* NaBaAs (space group P4/nmm): r2SCAN meta-GGA electronic dielectric permittivity ε$_{el}$ (r2SCAN meta-GGA) 8.11
* lithium cadmium aluminum sulfide (LiCd$_2$AlS$_4$) (space group I$\bar{4}$2m): r2SCAN meta-GGA electronic dielectric permittivity ε$_{el}$ (r2SCAN meta-GGA) 4.68
* ThZrO4 (space group P-4m2): r2SCAN meta-GGA electronic dielectric permittivity ε$_{el}$ (r2SCAN meta-GGA) 5.00
* BeB$_2$F$_8$ (space group I$\bar{4}$2d): r2SCAN meta-GGA electronic dielectric permittivity ε$_{el}$ (r2SCAN meta-GGA) 1.57
* beryllium tin fluoride (BeSnF$_4$) (space group P4/n): r2SCAN meta-GGA electronic dielectric permittivity ε$_{el}$ (r2SCAN meta-GGA) 2.75
* Ba$_4$OCl$_6$ (space group P6$_3$mc): r2SCAN meta-GGA electronic dielectric permittivity ε$_{el}$ (r2SCAN meta-GGA) 3.00
* chalcopyrite MgSiAs$_2$: r2SCAN meta-GGA electronic dielectric permittivity ε$_{el}$ (r2SCAN meta-GGA) 8.63
* γ-Ca$_2$SiO$_4$: r2SCAN meta-GGA electronic dielectric permittivity ε$_{el}$ (r2SCAN meta-GGA) 2.82
* CsSnBrCl2 (space group P4/mmm): r2SCAN meta-GGA electronic dielectric permittivity ε$_{el}$ (r2SCAN meta-GGA) 5.83
* cesium gold tin oxide (Cs$_3$AuSn$_2$O$_3$) (space group P$\bar{3}$m1): r2SCAN meta-GGA electronic dielectric permittivity ε$_{el}$ (r2SCAN meta-GGA) 4.54
* HgSO$_4$ (space group C2/c): r2SCAN meta-GGA electronic dielectric permittivity ε$_{el}$ (r2SCAN meta-GGA) 3.17
* NbSe$_2$Br$_2$ (space group C2/m): r2SCAN meta-GGA electronic dielectric permittivity ε$_{el}$ (r2SCAN meta-GGA) 6.27
* BiSrO$_2$I (space group Cmcm): r2SCAN meta-GGA electronic dielectric permittivity ε$_{el}$ (r2SCAN meta-GGA) 4.55
* cesium barium calcium chloride (Cs$_2$BaCaCl$_6$) (space group Fm$\bar{3}$m): r2SCAN meta-GGA electronic dielectric permittivity ε$_{el}$ (r2SCAN meta-GGA) 2.52
* strontium lead hafnium oxide (SrPbHf$_2$O$_6$) (space group R3): r2SCAN meta-GGA electronic dielectric permittivity ε$_{el}$ (r2SCAN meta-GGA) 4.89
* potassium platinum hydride (K$_2$PtH$_4$) (space group I4/mmm): r2SCAN meta-GGA electronic dielectric permittivity ε$_{el}$ (r2SCAN meta-GGA) 2.76
* B$_2$O$_3$ (space group I$\bar{4}$2d): r2SCAN meta-GGA electronic dielectric permittivity ε$_{el}$ (r2SCAN meta-GGA) 1.64
* HgTl$_2$GeS$_4$ (space group I$\bar{4}$2m): r2SCAN meta-GGA electronic dielectric permittivity ε$_{el}$ (r2SCAN meta-GGA) 7.54
* LuSr$_2$SbO$_6$ (space group I4/m): r2SCAN meta-GGA electronic dielectric permittivity ε$_{el}$ (r2SCAN meta-GGA) 3.76
* Na$_3$Bi$_2$P$_3$O$_{12}$ (space group P6$_3$/m): r2SCAN meta-GGA electronic dielectric permittivity ε$_{el}$ (r2SCAN meta-GGA) 3.11
* wolframite-type TaGaO$_4$: r2SCAN meta-GGA electronic dielectric permittivity ε$_{el}$ (r2SCAN meta-GGA) 4.59
* Na-Ba-Bi compound NaBaBi (space group P$\bar{6}$2m): r2SCAN meta-GGA electronic dielectric permittivity ε$_{el}$ (r2SCAN meta-GGA) 9.52
* BeB$_3$P$_3$O$_{13}$ (space group P1): r2SCAN meta-GGA electronic dielectric permittivity ε$_{el}$ (r2SCAN meta-GGA) 2.46
* BC$_2$N (space group Pmm2): r2SCAN meta-GGA electronic dielectric permittivity ε$_{el}$ (r2SCAN meta-GGA) 5.58